Calculated properties

According to r2SCAN+rVV10, the etch step F2(g) → F (on a further Si) + F (on its neighbour Si and a further Si), with the surface's Si-Si parted (the first reaction of F2 near the Ge-Si back bond of (*Si)2GeF2; once the site has reacted with 1 F2; Ge in place of the reacting Si atom) on Si(100)-(2×1), with one F on each dimer atom (1.18 nm² cell) (remark: the saddle may be that of another motion) has a F-F distance at the transition state (a bond that the reaction breaks) of 1.40 Å and a lower bound on the transition state's imaginary frequency of 59 cm-1.
According to r2SCAN+rVV10, the etch step F2(g) → F (near the surface, with no covalent bond to it) + F (on 1 B) (F2 breaking its F-F bond) on monolayer h-BN (1.35 nm² surface cell) has a F-F distance at the transition state (a bond that the reaction breaks) of 1.76 Å.
At the r2SCAN+rVV10 level, the etch step F2(g) → F (on a further Ge and a further Si) + F (on the site's own Si), with the surface's Ge-Si parted (the first reaction of F2 near the Si-Ge dimer bond of (*Ge)2(*GeF)SiF) on Si0.5Ge0.5(100)-(2×1), with one F on each dimer atom (starting geometry around one Ge atom: Ge-F bond of 1.74 Å, Ge-Si bonds of 2.40, 2.41 and 2.46 Å, in a cell of 1.22 nm²) (remark: one random arrangement of the alloy; the saddle may be that of another motion) shows a F-F distance at the transition state (a bond that the reaction breaks) of 1.40 Å and a lower bound on the transition state's imaginary frequency of 67 cm-1.